Calculated properties

An O atom (bonded to 1 In, 1 Ga and 1 Zn; 3.96 Å from the defect) at interstitial H (charge -1; as H on metal; nearest metals Zn at 1.7 Å, Zn at 1.8 Å, Ga at 3.0 Å, Ga at 3.0 Å and Zn at 3.2 Å) in amorphous InGaZnO4 was studied in LAK on r²SCAN geometries (remark: such values missed their lab check; a learned potential made the glass; usually not the lowest form at this charge), where its quadrupole coupling C_Q of ¹⁷O equals 3.08 MHz. The C–Ge complex (C_Si–Ge_Si) in alpha-quartz silica (space group P3_221) (charge -1, spin 1/2, about C1 symmetry, nucleus: O with 1 Si at 1.60 Å and 1 Ge at 1.90 Å, 1.9 Å from the atom with the most spin) was studied in DD-PBE0 on HSE06 geometries (remark: this charge is never the stable one), where its isotropic ¹⁷O hyperfine coupling a equals -122 MHz, its axial ¹⁷O hyperfine coupling b (A∥ = a + 2b) equals -30.7 MHz and its net spin on the atom (in its Voronoi cell) equals 0.181 electrons.